DFT results

MS2 run on Mg₃N₂ [R3̄c] finished: calculated E_g = 1.5 eV [measured: Mg3N2 (anti-bixbyite, Ia-3): band gap 2.8 eV]
r2SCAN+SOC run on Ca₄LaY₃Zn₄ [Cm] finished: mean density of states in a window of roughly ±0.4 eV centred on E_F = 0.877 states/eV per atom, formation energy referenced to the I4mm phases of CaLaZn and CaYZn = 8.568 meV/atom
LAK run on Au₂CuAl [P4/mmm] finished: mean density of states in a window of roughly ±0.2 eV centred on E_F = 0.258 states/eV per atom, average electron speed at the Fermi level = 11.54 10⁵ m/s
r2SCAN+D4 run on Mg₂AgInS₄ [I4̄2m] (remark: without LO-TO splitting) finished: highest Γ-point phonon frequency = 351 cm^-1
SevenNet-l3i5 (machine-learned potential) run on Ag₂W₃Mo₃O₁₆ [C2] finished: frequency of the lowest Γ-point optical mode (negative values denote imaginary frequencies) = 28.20 cm^-1
r²SCAN run on KIrS₂ [R3m] finished: ΔH_f = -0.9 eV per atom
optB88-vdW run on ZnN₆ [P2₁/c], ε_biax = +1% in the (001) plane finished: calculated E_g (direct) = 3.835 eV
HSE run on AlB2P2As [I-4m2], +1.5% biaxial strain in the (100) plane finished: calculated E_g (direct) = 1.439 eV
GGA-PBEsol run on ZrAgGa₂ [P4/mmm], 6 GPa finished: mean atomic volume = 16 Å³/atom
r²SCAN run on ZrRhPdAu [Pmmm], uniaxial ε_[010] = +1.6%, ε_⊥ = 0 finished: mean density of states in a window of roughly ±0.2 eV centred on E_F = 0.207 states/eV per atom, average electron speed at the Fermi level = 3.675 10⁵ m/s, E(ε) − E(0) = 3.667 meV/atom, applied uniaxial stress (σ > 0 for tension) = 4.390 GPa
r²SCAN run on ZrRuS [F4̄3m] finished: calculated density = 7.112 g/cm3, mean nearest-neighbor separation = 2.572 Å, a-axis length = 5.939 Å, mean distance d_avg of the 4 nearest atoms from the S site = 2.572 Å
r2SCAN+rVV10 run on CdCrF₆ [R3̄] finished: ΔH_f = -2.7 eV per atom
r2SCAN+rVV10 run on Tl₃SCl [C2/m] finished: conduction-band effective mass = 0.39 mₑ
GGA-PBEsol run on Rh₂CuAl [P4mm] finished: frequency of the lowest Γ-point optical mode (negative values denote imaginary frequencies) = 142.7 cm^-1
HSE06+D3 run on Si2Se3S [P21] finished: mean atomic volume = 27 Å³/atom
GGA-PBEsol run on CsMg₄Bi₃ [P4/mmm] finished: mean atomic volume = 33 Å³/atom
GGA-PBEsol run on In₃AlP₃As [Cm] finished: calculated E_g (direct) = 0.887 eV
r²SCAN run on trigonal BaSi₂ [P3̄m1], 6 GPa finished: calculated E_g = 0.0 eV [measured: BaSi2 (orthorhombic) at ambient pressure: band gap 1.3 eV (polycrystal, resistivity vs temperature)]
HSE run on B₅N₂SbPAs [Cm] (remark: doubtful: the cell and its end members may not have kept one structure) finished: formation energy referenced to the Cm phases of B₅N₂P₂As and B₅N₂Sb₂As = 16.12 meV/atom
HSE run on ScZnAsO [R3̄m], in the YZnAsO lattice finished: mean nearest-neighbor separation = 2.222 Å, mean distance d_avg of the 4 nearest atoms from the Sc site = 2.248 Å
LDA run on BaMg₂P₂ [I4/mmm] finished: calculated E_g = 0.6 eV
MACE-MPA-0 (machine-learned potential) run on Ba2CuS3 [Immm] finished: mean atomic volume = 28 Å³/atom
GGA-PBEsol run on La4IrZn3 [P4/mmm] finished: bulk modulus = 64 GPa
GGA-PBEsol run on Cs₂NaLiS₂ [P4̄m2] finished: mean atomic volume = 27 Å³/atom
HSE run on Ca6AlPbO2 [Fm-3m] finished: calculated E_g = 0.0 eV
vdW-DF3-opt1 run on SrPd2Ga3 [P6/mmm] finished: calculated E_g = 0.0 eV
GGA-PBEsol run on CoCuAu₈ [Cmmm] (remark: not the ground state) finished: frequency of the lowest Γ-point optical mode (negative values denote imaginary frequencies) = 50.77 cm^-1
LDA run on Cu₂ZnIn₂S₅ [Cm] (remark: doubtful: it includes the strain energy of another functional's geometry) finished: ΔH_f = -0.6 eV per atom
HSE run on In2STe2 [Imm2] finished: calculated E_g = 1.9 eV
r2SCAN+rVV10 run on CdMnS2 [Pmm2] (remark: not the ground state) finished: net magnetization = 1.2 Bohr magnetons per atom
optPBE-vdW run on CaZn2PBr3 [Pm] (remark: doubtful: it relaxed to a cell whose proportions differ from the given one's by over 8%) finished: hole effective mass (harmonic mean over directions) = 0.490 mₑ
r²SCAN run on Ti₆C [Cmmm] finished: electron-phonon resistivity at 300 K = 69 μΩ cm